Computed values

Within transition-state theory on r2SCAN+rVV10, the reaction SiH2Cl2(g) → SiHCl2* + H* (dissociative adsorption; SiHCl2 goes to the Ge atom and H to the Ga atom) at the two atoms of one dimer (bare Ge and bare Ga) on clean Ge(001)-2x1 (surface supercell of 2.56 nm²) (remark: this method missed its lab check on barriers; a lower path may exist) is found to have a log10 of the rate in s⁻¹ per unoccupied site for gas-phase reactant at 1 Torr crossing the barrier at 300 °C of -0.9, a log10 of the rate in s⁻¹ per unoccupied site for gas-phase reactant at 1 Torr crossing the barrier at 400 °C of -0.5, a log10 of the rate in s⁻¹ per unoccupied site for gas-phase reactant at 1 Torr crossing the barrier at 500 °C of -0.3, a log10 of the rate constant in s⁻¹ from the adsorbed state at 300 °C of 5.7, a log10 of the rate constant in s⁻¹ from the adsorbed state at 400 °C of 6.6 and a log10 of the rate constant in s⁻¹ from the adsorbed state at 500 °C of 7.3.
Within r2SCAN+rVV10, a C atom (in CH3Ga; bonded to 3 H and Ga) of reacted GaMe3 (split into CH3Ga (on Ga and N) and 2 × CH3 (on Ga)) on bare GaN(10-10) (coverage 1.01 per nm²) (remark: other products may be lower) is found to have a d(C–H) of 1.09 angstrom, a d(C–Ga) of 1.93 angstrom and a vertical distance above the highest heavy atom of the adsorbate-free surface of 3.2 angstrom.
Within r2SCAN ΔSCF, an O atom (bonded to 1 Al at 1.90 Å and 2 Hf at 2.00 to 2.12 Å; 2.7 Å from the defect's centre; 1.9 Å into the monoclinic HfO2(001) from the electrode's outer plane) at a Ti vacancy (in the electrode's outer plane) in a stack of monoclinic-phase HfO2(001) capacitor with Ti3AlC(001) electrodes (remark: atoms' shifts narrowly missed their lab check; one small model of the interface; atoms move off their sites; the stack's own moments are left out) is found to have a ΔE_B(O 1s) relative to the same atom in the defect-free system of 0.29 eV.
Within r2SCAN on HSE06 geometries, Mg on Ga's site next to Zn on Ga's site in β-Ga2O3 (C2/m) (charge 0, spin 1, on the Ga site with 4 O at a mean 1.84 Å and the Ga site with 6 O at a mean 2.00 Å, about C1 symmetry, nucleus: Zn with 4 O at 1.86 to 2.01 Å, part of the defect, 1.98 Å from the atom with the most spin) (remark: the ground state is unsure; the isotropic part lacks core polarization) is found to have a ⁶⁷Zn Fermi contact parameter a of -13.8 MHz and a b(⁶⁷Zn) (hyperfine convention A∥ = a + 2b) of 1.27 MHz.